When Sr2CrO4Cl (space group Pbcm) is calculated with r2SCAN+U, the other spins edge below the valence band top is 2.06 eV and the other spins edge above the conduction band bottom is 0.87 eV. We ran HSE06 on Cs3TeO4F (space group P-43m) and found that its calculated band gap is 5.09 eV. When C3H12Ag2Br2N6S3 (space group P2/c) is calculated with r2SCAN+rVV10, the electron density of states mass is 0.80 m_e, the effective density of conduction states at 300 K is 1.8e+19 per cm³, the distance to the next conduction band is 0.12 eV, the hole mass is 1.9 m_e, the hole density of states mass is 2.9 m_e and the effective density of valence states at 300 K is 1.2e+20 per cm³. When In5Rh6Sc (space group Cmmm) is calculated with r2SCAN, the electrons per atom (filled shells, In 5p) is 2.0 and the band centre from the Fermi level (filled shells, In 5p) is -4.04 eV.